| compound | system | theory | remark | Mg 2p3/2 binding energy (referenced to the vacuum level of the adsorbate-free surface, calibrated to one measured line) [eV] |
|---|---|---|---|---|
| clean (100) surface of MgO | surface Mg atom (bonded to 5 O, and to Cl of the adsorbate; 0.1 Å above the adsorbate-free surface's top heavy atom; one of 4 alike) beside intact adsorbed TaCl5, θ = 0.71 nm⁻² | HSE06 ΔSCF on r2SCAN+rVV10 geometries | its lab check passed, but had no case like this; its calibration, in a metal, may not carry over; a bond of the surface opens | 54.03 |